First-principles data

| compound | space group | system | functional | remark | result |
|---|---|---|---|---|---|
| TiNbAu | P4/nmm | - | PET-MAD-S 1.6 (machine-learned potential) | - | K0 136 GPa |
| WMo2Se3Te3 | Cm | - | PET-OMat-S+D3(BJ) (machine-learned potential) | - | lowest zone-centre optic mode frequency (negative when imaginary) 74.31 cm^-1 |
| titanium disulphide | No. 12 | two-dimensional crystal, number of layers: 3 | r2SCAN-L | - | valence band maximum below the vacuum level 5.93 eV |
| Rh3Sn7 | No. 229 | neutral Rh_Sn (7-fold site), supercell of 40 atoms, under rhodium-rich conditions | hybrid DFT (HSE06) | doubtful: it includes the strain energy of another functional's geometry | energy of formation -0.83 eV |
| Pt5Zn6 | No. 71 | neutral V_Zn (13-fold site), 33 atoms per supercell | DFT (r2SCAN) | - | mean outward relaxation of the nearest neighbours around the defect -0.032 Å; largest host-atom relaxation distance 0.088 Å |
| ScTaS4 | No. 10 | two-dimensional crystal, thickness 1 layer | sX-LDA | - | calculated minimum direct band gap 0.394 eV |
| Mg4LaCu | No. 189 | neutral V_Mg (next to 2 Cu, 2 La and 8 Mg), 54-atom cell, μi = μi(pure element) | DFT (LDA) | doubtful: it includes the strain energy of another functional's geometry | energy of formation 1.36 eV |
| NbNiAl2 | I-4m2 | Cd substituting for Al (site 2 of 2), 25% Cd | HSE12 | - | density of states within about 0.4 eV of the Fermi energy 0.462 states/eV per atom |